First-principles data

compound & symmetry & case & theory & remark & result & observed \\
\hline
Al2 C1 N1 O1 Sc1 & R-3m, #166 & Ti$_{\mathrm{Sc}}$ (next to 6 C), 1/6 substitution & r2SCAN & - & unit-cell parameter a 3.200 Å; lattice constant c 44.69 Å; average distance from the dopant site to its 6 nearest neighbors 2.305 Å; change in average atomic volume -0.976 % & - \\
calcium zinc germanide CaZnGe & P6$_{3}$/mmc, #194 & (11-20)-oriented surface, thickness t = 6.4 Å & PBEsol & - & DOS within ~0.2 eV of E$_{F}$ 0.627 states/eV per atom & - \\
calcium tin oxide Ca$_{2}$SnO$_{4}$ & Pbam, #55 & (100)-oriented surface, thickness t = 14.3 Å & PBEsol & - & surface energy 1.62 J/m² & - \\
scandium sulfide Sc$_{2}$S$_{3}$ & R-3, #148 & Zr$_{\mathrm{Sc}}$ (site 1 of 3), 1/12 substitution & SCAN & - & calculated width of the largest electronic gap close to E$_{F}$ 1.212 eV; calculated highest occupied to lowest unoccupied eigenvalue gap 0.154 eV & undoped Sc2S3 (Fddd): band gap = 2.8 eV \\
Hf1 S9 Se1 Sn4 & - & neutral V$_{\mathrm{S}}$ (site 9 of 9) in a sheet, cell size N$_{atoms}$ = 30 & HSE06 & - & thickness between the outermost atoms 3.782 Å; mean radial shift ⟨Δr⟩ of the defect's first neighbours (negative if inward) 0.184 Å; largest atomic shift in the host crystal 0.587 Å & - \\
filled skutterudite SrRu$_{4}$Sb$_{12}$ & - & As$_{\mathrm{Sb}}$, 1/24 substitution & r2SCAN & - & DOS within ~0.4 eV of E$_{F}$ 0.629 states/eV per atom & - \\
Pd3 S1 Se1 Te4 & Cm, #8 & - & vdW-DF2 & - & DOS within ~0.4 eV of E$_{F}$ 0.565 states/eV per atom & - \\
scandium zirconium germanide ScZrGe & P4/nmm, #129 & (001)-oriented surface, thickness t = 7.5 Å & HISS & doubtful: it includes the strain energy of another functional's geometry & surface energy 1.03 J/m² & - \\
intermetallic V$_{15}$Rh & Pm-3m, #221 & neutral C$_{\mathrm{i}}$, cell size N$_{atoms}$ = 32 & r2SCAN & - & largest atomic shift in the host crystal 0.445 Å & - \\
LaAuS2 & Pc & As substituting for S (next to 2 Au), 1 in 16 & r2SCAN & doubtful: the result may have an error that comes from the set-up or the analysis & maximum site-projected spin moment 0.263 μ_B & - \\
PbCd5S2Se4 & Cm & neutral H interstitial, 36-atom cell, from the pure elements & r2SCAN & - & defect formation energy 1.38 eV & - \\
lithium barium antimonide LiBaSb & P6$_{3}$/mmc, #194 & neutral V$_{\mathrm{Sb}}$, 24-atom simulation cell, with respect to the elemental phases & PBEsol & doubtful & defect formation energy 3.64 eV & - \\
manganese silicide Mn$_{3}$Si & Pmmn, #59 & neutral Mn$_{\mathrm{Si}}$, cell size N$_{atoms}$ = 32 & r2SCAN & doubtful: the cell may not be fully relaxed & DOS within ~0.4 eV of E$_{F}$ 0.770 states/eV per atom; spin polarization near E$_{F}$ 0.74 %; net spin magnetisation per cell 76.27 μ_B; maximum site-projected spin moment 3.317 μ_B & - \\
intermetallic RhCu$_{8}$ & I4/mmm, #139 & Ag$_{\mathrm{Cu}}$ (next to 10 Cu and 2 Rh), 1/24 substitution & PET-OMAD-S (machine-learned potential) & - & ΔE$_{sub}$ 0.49 eV & - \\
Ba2Zn2AsSbF2 & P4mm & neutral Zn vacancy, 32-atom cell & r²SCAN+rVV10 & - & calculated width of the largest electronic gap close to E$_{F}$ 0.390 eV; calculated highest occupied to lowest unoccupied eigenvalue gap 0.000 eV & - \\
titanium zirconium carbide Ti$_{4}$Zr$_{2}$C$_{5}$ & R-3m, #166 & neutral V$_{\mathrm{Ti}}$ (site 1 of 2), cell size N$_{atoms}$ = 33 & r2SCAN & - & DOS within ~0.4 eV of E$_{F}$ 0.418 states/eV per atom & - \\
LaAu2ZnGa2 & P-3m1 & - & HSE06 & - & DOS within ~0.2 eV of E$_{F}$ 0.383 states/eV per atom & - \\
tavorite LiFeSO$_{4}$F & P-1, #2 & neutral V$_{\mathrm{Fe}}$ (site 1 of 2), 32-atom simulation cell, with respect to the elemental phases & r2SCAN & doubtful & defect formation energy 1.25 eV & - \\
ordered Mg$_{0.5}$Zn$_{0.5}$O & P-4m2, #115 & (100)-oriented surface, thickness t = 11.3 Å & HSE06 & - & electron affinity (EA) 3.04 eV & - \\
intermetallic ZrCuSn & P6$_{3}$mc, #186 & (11-20)-oriented surface, thickness t = 6.6 Å & r²SCAN+D3(BJ)-ATM & - & surface energy 1.74 J/m² & - \\
intermetallic Sc$_{3}$Pt$_{2}$Ga$_{3}$ & - & (10-10) film, film thickness ~12 Å, plane indexed on the ordered lattice, Ir replacing the outermost Pt atoms & HSE06 & - & calculated band gap 0.00 eV & - \\
intermetallic CrPt$_{4}$ & C2/m, #12 & neutral V$_{\mathrm{Cr}}$, cell size N$_{atoms}$ = 30 & r2SCAN & - & DOS within ~0.4 eV of E$_{F}$ 1.152 states/eV per atom; spin polarization near E$_{F}$ 4.89 %; net spin magnetisation per cell 3.503 μ_B; maximum site-projected spin moment 3.220 μ_B & - \\
fluorite-type CoSi$_{2}$ & Fm-3m, #225 & Ni$_{\mathrm{Si}}$, 1/32 substitution & optB86b-vdW & doubtful: it includes the strain energy of another functional's geometry & ΔE$_{sub}$ 1.13 eV & - \\
intermetallic CaPd$_{6}$Bi & P4/mmm, #123 & Sc$_{\mathrm{Ca}}$, 1/4 substitution & HSEsol & - & DOS within ~0.4 eV of E$_{F}$ 0.267 states/eV per atom & - \\